We ran rev-vdW-DF2 on the band of the umbrella of CH3 bonded to N (mixed with the antisymmetric deformation of CH3 bonded to N; 3 modes per cell) at the reacting site after the step Si-H* + Hf(NEtMe)4 → Si-Hf(NEtMe)3* + HNEtMe on Si(111), with one H on each top Si atom (1.2 nm² cell) (remark: the product may have lower forms) and found that its harmonic vibrational frequency (intensity-weighted average) is 1402 cm⁻¹.